According to the study of a defect (r²SCAN, against HSE06's band edges), the point defect H_i in orthorhombic Rb2LiAsO4 (Cmc2_1) has a defect formation energy for a midgap Fermi level, minimized over the allowed atomic chemical potentials of 1.16 eV.
At the the study of a defect (r²SCAN, against HSE06's band edges) level, the point defect Zr_Sn in monoclinic BeSnAsP (Cc) shows a defect formation energy for a midgap Fermi level, minimized over the allowed atomic chemical potentials of 2.05 eV.
At the the study of a defect (r²SCAN+rVV10, against HSE06's band edges, with one trapped carrier's self-interaction removed) level, the point defect Si_Se in cubic Cd3BeSe4 (P-43m) shows a defect formation energy for a midgap Fermi level, minimized over the allowed atomic chemical potentials of 2.57 eV.
At the the study of a defect (r²SCAN, against HSE06's band edges) level, interstitial Ag in ZnMoO4 (P-1) shows a defect formation energy for a midgap Fermi level, minimized over the allowed atomic chemical potentials of 0.38 eV and an interstitial formation energy at mid-gap (elemental reference) of 0.38 eV.
According to the study of a defect (r²SCAN, against HSE06's band edges), the point defect Na_i in monoclinic ScGa7N8 (Cm) has a defect formation energy for a midgap Fermi level, minimized over the allowed atomic chemical potentials of 2.45 eV and an interstitial formation energy at mid-gap (elemental reference) of 2.31 eV.
According to the study of a defect (r²SCAN+rVV10, against HSE06's band edges), interstitial S in galena (PbS) (Fm-3m) has a defect formation energy for a midgap Fermi level, minimized over the allowed atomic chemical potentials of 1.68 eV and an interstitial formation energy at mid-gap (elemental reference) of 1.68 eV.
At the the study of a defect (r²SCAN+rVV10, against HSE06's band edges) level, the point defect Sn_S in hexagonal MoS2 (P6_3/mmc) shows a defect formation energy for a midgap Fermi level, minimized over the allowed atomic chemical potentials of 1.64 eV.
At the the study of a defect (r²SCAN, against HSE06's band edges, with one trapped carrier's self-interaction removed) level, the point defect Cu_Ga in tetragonal Ga3AlP4 (I-42m) shows a defect formation energy for a midgap Fermi level, minimized over the allowed atomic chemical potentials of 1.04 eV.
At the the study of a defect (r²SCAN, against HSE06's band edges, with one trapped carrier's self-interaction removed) level, the point defect Ag_i in trigonal ZrSn2O6 (P-31m) shows a defect formation energy for a midgap Fermi level, minimized over the allowed atomic chemical potentials of 2.45 eV and an interstitial formation energy at mid-gap (elemental reference) of 2.45 eV.
According to the study of a defect (r²SCAN, against HSE06's band edges), interstitial Be in MgO (Fm-3m) has a defect formation energy for a midgap Fermi level, minimized over the allowed atomic chemical potentials of 2.15 eV and an interstitial formation energy at mid-gap (elemental reference) of 2.15 eV.
According to the study of a defect (r²SCAN, against HSE06's band edges), the point defect Na_Mg in orthorhombic MgB7 (Imma) has a defect formation energy for a midgap Fermi level, minimized over the allowed atomic chemical potentials of -0.28 eV.
At the the study of a defect (r²SCAN, against HSE06's band edges) level, the point defect H_i in orthorhombic Sc2Se3 (Fddd) shows a defect formation energy for a midgap Fermi level, minimized over the allowed atomic chemical potentials of 1.41 eV.
At the the study of a defect (r²SCAN, against HSE06's band edges) level, the point defect B_i in hexagonal AgCuGa2O4 (P-6m2) shows a defect formation energy for a midgap Fermi level, minimized over the allowed atomic chemical potentials of 5.28 eV and an interstitial formation energy at mid-gap (elemental reference) of 0.89 eV.
According to the study of a defect (r²SCAN, against HSE06's band edges), the point defect Fe_i in orthorhombic Si2ON2 (Cmc2_1) has a defect formation energy for a midgap Fermi level, minimized over the allowed atomic chemical potentials of 3.50 eV and an interstitial formation energy at mid-gap (elemental reference) of 3.50 eV.
According to the study of a defect (r²SCAN, against HSE06's band edges, with one trapped carrier's self-interaction removed), the point defect Ag_Zn in cubic ZnBe3Se4 (P-43m) has a defect formation energy for a midgap Fermi level, minimized over the allowed atomic chemical potentials of 0.30 eV.
According to the study of a defect (r²SCAN, against HSE06's band edges), Cu on Si's site in moganite (SiO2) (C2/c) has a defect formation energy for a midgap Fermi level, minimized over the allowed atomic chemical potentials of 3.14 eV.
At the the study of a defect (r²SCAN+rVV10, against HSE06's band edges) level, the point defect Be_i in monoclinic Hg2ZnSe3 (Cc) shows a defect formation energy for a midgap Fermi level, minimized over the allowed atomic chemical potentials of 0.77 eV and an interstitial formation energy at mid-gap (elemental reference) of -0.61 eV.
According to the study of a defect (r²SCAN, against HSE06's band edges), the point defect Zn_Al in cubic Ga7AlP8 (F-43m) has a defect formation energy for a midgap Fermi level, minimized over the allowed atomic chemical potentials of -0.10 eV and a defect formation energy E_f (most stable site, E_F at mid-gap, growth conditions favoring the defect) of -0.10 eV.
At the the study of a defect (r²SCAN, against HSE06's band edges) level, Cr on Al's site in Al17O21N3 (P1) shows a defect formation energy for a midgap Fermi level, minimized over the allowed atomic chemical potentials of 0.72 eV.
According to the study of a defect (r²SCAN+rVV10, against HSE06's band edges), the point defect Al_i in tetragonal CdSnSb2 (I-42d) has a defect formation energy for a midgap Fermi level, minimized over the allowed atomic chemical potentials of 1.89 eV and an interstitial formation energy at mid-gap (elemental reference) of 1.47 eV.
At the the study of a defect (r²SCAN, against HSE06's band edges) level, interstitial C in La3GaO6 (Cmc21) shows a defect formation energy for a midgap Fermi level, minimized over the allowed atomic chemical potentials of 3.80 eV and an interstitial formation energy at mid-gap (elemental reference) of 3.80 eV.
At the the study of a defect (r²SCAN, against HSE06's band edges) level, the point defect Ti_i in scheelite ScVO4 shows a defect formation energy for a midgap Fermi level, minimized over the allowed atomic chemical potentials of 1.29 eV and an interstitial formation energy at mid-gap (elemental reference) of -4.26 eV.
According to the study of a defect (r²SCAN+rVV10, against HSE06's band edges), the point defect Li_i in orthorhombic Sc2TeS2 (Immm) has a defect formation energy for a midgap Fermi level, minimized over the allowed atomic chemical potentials of -0.19 eV and an interstitial formation energy at mid-gap (elemental reference) of -1.91 eV.
At the the study of a defect (r²SCAN+rVV10, against HSE06's band edges) level, the point defect Mn_Ga in tetragonal AgMg2GaTe4 (I-42m) shows a defect formation energy for a midgap Fermi level, minimized over the allowed atomic chemical potentials of 0.09 eV.
At the the study of a defect (r²SCAN, against HSE06's band edges) level, interstitial Co in corundum-type Mg4Ta2O9 (P-3c1) shows a defect formation energy for a midgap Fermi level, minimized over the allowed atomic chemical potentials of 1.62 eV and an interstitial formation energy at mid-gap (elemental reference) of 1.62 eV.
According to the study of a defect (r²SCAN+rVV10, against HSE06's band edges), the point defect Cl_i in monoclinic AgCuIn2Te2Se2 (C2) has a defect formation energy for a midgap Fermi level, minimized over the allowed atomic chemical potentials of 1.72 eV and an interstitial formation energy at mid-gap (elemental reference) of 0.16 eV.
At the the study of a defect (r²SCAN, against HSE06's band edges) level, a vanadium substitutional on titanium in orthorhombic Ti3GeO8 (C222) shows a defect formation energy for a midgap Fermi level, minimized over the allowed atomic chemical potentials of -0.20 eV.
At the the study of a defect (r²SCAN, against HSE06's band edges) level, the point defect Mn_i in dolomite-type SrSn(BO3)2 shows a defect formation energy for a midgap Fermi level, minimized over the allowed atomic chemical potentials of 2.51 eV and an interstitial formation energy at mid-gap (elemental reference) of 1.50 eV.
At the the study of a defect (r²SCAN, against HSE06's band edges) level, the point defect Se_i in Gd2S3-type Y2O3 shows a defect formation energy for a midgap Fermi level, minimized over the allowed atomic chemical potentials of 5.33 eV and an interstitial formation energy at mid-gap (elemental reference) of 5.33 eV.
According to the study of a defect (r²SCAN, against HSE06's band edges), interstitial Li in InGa2AlO6 (C2/c) has a defect formation energy for a midgap Fermi level, minimized over the allowed atomic chemical potentials of 0.32 eV and an interstitial formation energy at mid-gap (elemental reference) of -2.16 eV.
At the the study of a defect (r²SCAN+rVV10, against HSE06's band edges) level, As on Se's site in Sc2GeSe4 (Fd-3m) shows a defect formation energy for a midgap Fermi level, minimized over the allowed atomic chemical potentials of 0.80 eV.
According to the study of a defect (r²SCAN+rVV10, against HSE06's band edges), the point defect Zr_Ta in orthorhombic Ba3TaAs3O (Pnma) has a defect formation energy for a midgap Fermi level, minimized over the allowed atomic chemical potentials of 0.27 eV and a defect formation energy E_f (most stable site, E_F at mid-gap, growth conditions favoring the defect) of 0.27 eV.